Calculated properties

When hexagonal ZrFe5 [#186] is calculated with r²SCAN, the largest local moment is 3.14 Bohr magnetons, the μ_0M_s is 1.70 T, the abs((N_↑ − N_↓)/(N_↑ + N_↓)) at EF is 18 % and the energy change from FM to the most stable non-FM ordering is 202 meV per magnetic atom.